Calculated properties

the reaction Hf(CH3O)(MeCp)2(NH3)* → Hf(CH3O)(MeCp)2* + NH3* on Hf/N-terminated HfN(100) was studied in rev-vdW-DF2, where its Hf-N bond length in the transition state (breaking bond) equals 2.94 Å, its ν_imag of the transition state (magnitude, slab frozen) equals 159 cm⁻¹, its net Bader charge of the adsorbate at the transition state equals -0.49 e and its ZPE difference between transition state and initial state equals 0.05 eV.